| crystal | symmetry | method | result |
|---|---|---|---|
| Hf4VBi2 | #140 | DFT (r2SCAN) | absolute value of the nuclear quadrupole coupling constant of vanadium 2.75 MHz; highest-frequency V NQR line 0.589 MHz; EFG tensor eigenvalue Vzz for Bi 31.4 ×10²¹ V/m²; (Vxx − Vyy)/Vzz at the Bi site 0.43; absolute value of the nuclear quadrupole coupling constant of bismuth 320 MHz; highest-frequency Bi NQR line 52.6 MHz |
| ScMg3Ag | Pnma | DFT (r2SCAN) | Drude plasma energy ħΩ_p 3.40 eV; Fermi velocity vF (rms) 3.95 ×10⁵ m/s; product of resistivity and mean free path 18.3 ×10⁻¹⁶ Ω m²; plasma frequency along the direction where it is lowest 3.10 eV; plasma frequency along the direction where it is highest 3.93 eV; resistivity–mean free path product along the best axis 14.1 ×10⁻¹⁶ Ω m² |
| hexagonal ZnIn2S4 | #164 | r²SCAN+rVV10 | CBM effective mass 0.27 m0 |
| Ba2PdCuAl4 | #38 | DFT (r2SCAN) | color coordinate L* 72; color coordinate a* 2; color parameter b* 0.00; chroma C* 2 |